Calculated properties

[RPBE] transgranular (lattice) diffusion of In in fcc Ir (remark: the same calculation in r2SCAN missed its lab check): vacancy-mediated migration barrier of substitutional In on Ir sites, as an In–vacancy pair = 2.46 eV